* acid-mediated hydrolysis of the phosphorus–fluorine bond of the [PH(O)₂–F]⁻ ion by H₃O⁺ in aqueous medium, 3 further explicit waters, etchant at 1 mol/L, associative path: DLPNO-CCSD(T)/CBS//B3LYP-D4 plus ωB97M-V/SMD solvation (remark: this method missed its lab check; in ωB97M-V/SMD it lies below a neighboring minimum, so is no barrier from that side; probably too high, as the hydronium must stay beside the bond) free energy of the hydrogen-transfer transition state TS2 with respect to the isolated reactants at 25 °C 80.7 kJ/mol
* breaking of the Hf-O bond in a cluster model of HfO₂, Hf(OH)₂F-OHf(OH)₃, on reaction with H₃PO₄ in the aqueous phase, 3 further explicit waters, etchant at 1 mol/L, a path on which the metal first binds the new group: ωB97M-V/C-PCM//B3LYP-D4 (remark: this method missed its lab check; in ωB97M-V/SMD it lies below a neighboring minimum, so is no barrier from that side; includes the metal's uptake of water; the metal may hold too few waters; forms with a further bridge, which can be much lower, were left out) free energy of the hydrogen-transfer transition state TS2 with respect to the isolated reactants at 25 °C -112.0 kJ/mol